Computed values

formula & symmetry & case & method & remark & result \\
\hline
gaseous Fe(CO)3(NCMe) & - & name: (acetonitrile)tricarbonyliron & binary-encounter-Bethe (BEB) theory on G0W0 levels//ωB97X-D3(BJ) & not checked against measurements & peak total electron-impact ionisation cross-section 20.8 Å²; position of the maximum in the electron ionisation cross-section 90 eV \\
the reaction PH3* → PH2* + H* on Al-terminated Ni2Al3(10-11) & - & - & r2SCAN+rVV10//rev-vdW-DF2 & the same calculation in rev-vdW-DF2 missed its lab check & activation energy (E$_a$) relative to the adsorbed reactant state 0.39 eV; transition-state energy relative to the gas-phase reactant -0.40 eV \\
monoclinic InGaZnO$_4$ & P2/m & (N$_{\mathrm{O}}$ + H$_{\mathrm{i}}$) complex, ordered cation arrangement, at the O site with 2 Ga and 2 Zn nearest neighbours, mean distance 2.03 Å, net magnetization 1 μB in charge state +1 and 0 μB in charge state 0, metastable structure in charge state 0 & DFT (r2SCAN) & one charge is never the lowest (negative U); the pair isn't bound at some charges; such values missed their lab check & effective vibrational quantum ħΩ at charge +1 along the generalized coordinate Q between charge states +1 and 0 20 meV; E$_{rel}$ (q = 0, from the q = +1 geometry) 1.05 eV; Huang–Rhys factor in charge state 0, starting from the geometry of charge state +1 38; effective vibrational quantum ħΩ at charge 0 along the generalized coordinate Q between charge states +1 and 0 23 meV \\
GaAs & - & B$_{\mathrm{As}}$ defect, charge -2, Td symmetry, local vibrational mode: the only one, 3-fold degenerate & PBEsol at r2SCAN's lattice & - & harmonic frequency calculated in the 64-atom host supercell with one k-point 574 cm-1 \\
monoclinic WO$_3$ & P2$_1$/c & Ir$_{\mathrm{W}}$ defect & DD-RSH-CAM & a further charge may be stable & most positive thermodynamically stable charge state 2 e; lowest thermodynamically stable charge state -3 e \\
otherwise H-terminated Si(110) & - & band of the Si-H stretch of SiH bonded to Ge and two Si (one mode per cell) beside the reacting site before the step AsH3(g) → AsH2* + H* (at two bonded surface atoms (bare Ge and bare Ge)), slab model with a cell area of 1.3 nm² & DFT (PBEsol) & - & mean bond distance of the stretching bonds 1.513 angstrom \\
reaction Ni(EtCp)2* → Ni(EtCp)* + (EtCp)* on Al/Ni-terminated NiAl(110) precovered with 11.0 H per nm² & - & periodic surface cell of 1.64 square nanometres & r2SCAN+rVV10//rev-vdW-DF2 & the same calculation in rev-vdW-DF2 missed its lab check on clean surfaces' barriers; the clean surface's value is doubtful & change in transition-state energy from the clean surface, with both energies relative to the gas 0.13 eV \\
fluorinated (110) surface of rutile SnO$_2$ bearing 9.3 F atoms per nm² & - & reaction Sn* + 4 F* + HI(g) → Sn vacancy + SnF3I(g) + HF(g) at a top Sn atom (originally bonded to 5 O and 1 F), in-plane supercell area: 1.29 nm2 & ωB97M-V//r2SCAN+rVV10 & r2SCAN+rVV10 missed its lab check on which materials etch; sensitive to the slab's thickness & overall ΔE per removed atom 5.22 eV \\
aqueous-phase scission of the Si–Si bond in SiH$_3$-SiH$_3$ (a molecular model of silicon) by HF & - & no additional explicit waters, 1 M etchant, direct pathway without adduct formation & r2SCAN-D4/SMD//B3LYP-D4 & this method missed its lab check & Gibbs free energy barrier at 25 °C (largest rise from the reactants or any preceding minimum) 171.3 kJ mol⁻¹; log10 of the per-bond transition state theory rate in s⁻¹ at 25 °C in 1 M etchant -17.2 \\
NH/TiN(111) (1 ML, bulk-continuation N sites) & - & F atom (in F5W; bonded to W) of the adsorbed product of the step N-H* + WF6 → N-WF5* + HF, adsorbed at a surface density of 1.08 × 10¹⁴ per cm² & r2SCAN ΔSCF on r2SCAN+rVV10 geometries & its lab check passed, but had no case like this; an idealized termination; the product may have lower forms; a charge-transfer final state, so the main line may lie higher & BE(F 1s) relative to the Fermi edge with single-line experimental calibration 683.66 eV \\
adsorbate-free cubic-phase TaN(100) with structural distortion & - & surface Ta atom (bonded to 5 N, and to Cl of the adsorbate; 0.6 Å below the adsorbate-free surface's top heavy atom; one of 2 alike) beside intact adsorbed BCl3, adsorbed at a surface density of 0.65 × 10¹⁴ per cm² & r2SCAN ΔSCF on r2SCAN+rVV10 geometries & its lab check passed, but had no case like this; the thin slab distorts; the surface is metastable, as it has a lower form; the slab is probably too thin, so it may be 0.4 eV off; its calibration, in a metal, may not carry over; a bond of the surface opens & BE(Ta 4f7/2) relative to the Fermi edge with single-line experimental calibration 23.87 eV \\
gas-phase formation of HfClF$_3$ and SiCl$_3$F from HfF$_4$ and SiCl$_4$ via ligand exchange & - & - & CCSD(T)//ωB97X-D3(BJ) & not checked against measurements & ΔH$_{rxn}$ at 298 K -34.0 kJ mol⁻¹ \\